Computed values

1. NSbTi3 (Imma): r2SCAN meta-GGA net magnetic moment μ 0.00 Bohr magnetons per atom